First-principles data

* P63mc GaN containing 1.2×10²¹ cm⁻³ of P_N substitutional defects (2.78% of N sites), periodic array of neutral dopants, at the undoped r2SCAN lattice, no spin-orbit coupling: TASK on r²SCAN geometries (remark: not checked against measurements) number of free carriers each dopant contributes to the host bands 0.00
* cubic SrTiO3 (Pm-3m) containing 1.0×10²¹ cm⁻³ substitutional Ce on Ti sites (6.25% site fraction), periodic array of neutral dopants, at the undoped r2SCAN lattice, no spin-orbit coupling: TASK on r²SCAN geometries (remark: not checked against measurements; forms that distort the whole host were lower) number of free carriers each dopant contributes to the host bands 0.00
* In2O3 (Ia-3) with B on 6.25% of the In sites (1.9×10²¹ cm⁻³), periodic array of neutral dopants, site beside 6 O, at the undoped r2SCAN lattice, site symmetry 1, no spin-orbit coupling: HSE06 on r²SCAN geometries (remark: not checked against measurements; another form is close in energy, and other methods may prefer it) number of free carriers each dopant contributes to the host bands 0.00
* anatase TiO2 (I41/amd) with Ce at 1.56% of the Ti positions and a dopant density of 4.6 × 10²⁰ /cm³, periodic array of neutral dopants, at the undoped r2SCAN lattice, no spin-orbit coupling: LAK on r²SCAN geometries (remark: not checked against measurements) number of free carriers each dopant contributes to the host bands 0.00
* B-doped β-Ga2O3 (C2/m, 1.67% of Ga sites substituted, 6.3×10²⁰ cm⁻³), periodic array of neutral dopants, site beside 4 O, at the undoped r2SCAN lattice, site symmetry m, no spin-orbit coupling: TASK on r²SCAN geometries (remark: not checked against measurements; another form is close in energy, and other methods may prefer it) number of free carriers each dopant contributes to the host bands 0.00
* substitutionally Si-doped MgZnO2 (Pmc21, 12.5% of Zn sites, 2.6×10²¹ cm⁻³), ordered alloy, periodic array of neutral dopants, at the undoped r2SCAN lattice, site symmetry m, no spin-orbit coupling: r2SCAN (remark: not checked against measurements; the host is distorted throughout the cell; one dopant per cell can't show mixed charge states) number of free carriers each dopant contributes to the host bands 0.00
* selenium-doped 2H-MoTe2 (P63/mmc) at a doping concentration of 1.6×10²¹ cm⁻³ (6.25% of Te sites), bulk layered crystal, periodic array of neutral dopants, at the undoped r2SCAN+rVV10 lattice, no spin-orbit coupling: HSE06 on r²SCAN+rVV10 geometries (remark: not checked against measurements) number of free carriers each dopant contributes to the host bands 0.00, calculated undoped band-gap energy Eg0 1.181 eV, calculated occupied–unoccupied gap of the doped cell on the sampled k-grid 1.176 eV
* anatase TiO2 (I41/amd) with Sn on 6.25% of the Ti sites (1.8×10²¹ cm⁻³), periodic array of neutral dopants, at the undoped r2SCAN lattice, no spin-orbit coupling: LAK on r²SCAN geometries (remark: not checked against measurements) number of free carriers each dopant contributes to the host bands 0.00